* clean (111) surface of copper, surface Cu atom (bonded to 9 Cu, and to Cl and Mo of the adsorbate; 0.1 Å above the adsorbate-free surface's top heavy atom) beside intact adsorbed MoO2Cl2, at a coverage of 1.14/nm²: RPBE ΔSCF on r2SCAN+rVV10 geometries (remark: its lab check passed, but had no case like this; partly dissociated, with a bond stretched by over 18%; at best metastable, as a reacted form is lower) BE(Cu 2p3/2) relative to the Fermi edge with single-line experimental calibration 932.59 eV, ΔBE(Cu 2p3/2) vs. the substrate peak -0.22 eV